Computed values

DFT-r2SCAN run on cubic VO2 (Fm-3m, cubic) finished: energy relative to the I4/mmm structure = 224.4 meV/atom, Poisson's ratio (Hill average) = 0.339, longitudinal speed of sound in a polycrystal = 8.765 km/s, transverse speed of sound in a polycrystal = 4.322 km/s, elastic Debye temperature = 702.0 K; vs measured: VO2 (P21/c): Debye temperature 750 K
RPBE run on Nb2S5 (Cmmm) (remark: doubtful: it includes the strain energy of another functional's geometry) finished: energy relative to the I4/mmm structure = -22.87 meV/atom
RPBE run on Mg2SiO4 (P-3m1) (remark: doubtful: it includes the strain energy of another functional's geometry) finished: energy relative to the I4/mmm structure = -75.26 meV/atom
DFT-r2SCAN run on monoclinic Bi4Ti3O12 (C2/m, monoclinic) (remark: doubtful: it includes the strain energy of another functional's geometry) finished: energy relative to the I4/mmm structure = -24.70 meV/atom
DFT-r2SCAN run on orthorhombic Ta2O5 (Pbam, orthorhombic) finished: energy relative to the I4/mmm structure = -63.27 meV/atom
DFT (LDA) run on orthorhombic Nb2O5 (Pbam, orthorhombic) (remark: doubtful: it includes the strain energy of another functional's geometry) finished: energy relative to the I4/mmm structure = -60.17 meV/atom
EAM (force field) run on orthorhombic Cu (Cmcm, orthorhombic) finished: energy relative to the I4/mmm structure = 110.5 meV/atom
MACE-MPA-0 (machine-learned potential) run on fluorite-type SiO2 (Fm-3m) finished: energy relative to the I4/mmm structure = 1150 meV/atom
rev-vdW-DF2 run on B2 LiCl finished: energy relative to the I4/mmm structure = 214.1 meV/atom
revPBE+D3(BJ) run on tetragonal RbCuO (I4/mmm, tetragonal), initial symmetry I4/m finished: energy relative to the I4/mmm structure = 0.00 meV/atom
DFT-PBE run on tetragonal MnP4 (I4/mmm, tetragonal), optimized from an Immm cell (remark: not the ground state; doubtful: it includes the strain energy of another functional's geometry) finished: energy relative to the I4/mmm structure = 0.71 meV/atom
PBEsol+D3(BJ) run on BaS2 (Cmmm) (remark: doubtful: it includes the strain energy of another functional's geometry) finished: energy relative to the I4/mmm structure = 2.17 meV/atom
rSCAN run on cubic BaO2 (Fm-3m, cubic) (remark: doubtful: it includes the strain energy of another functional's geometry) finished: energy relative to the I4/mmm structure = 1006 meV/atom
AM05 run on CuF (F-43m) (remark: doubtful: it includes the strain energy of another functional's geometry) finished: energy relative to the I4/mmm structure = 57.24 meV/atom
DFT-PBE run on V2Se5 (Pbam) (remark: doubtful: it includes the strain energy of another functional's geometry) finished: energy relative to the I4/mmm structure = -113.4 meV/atom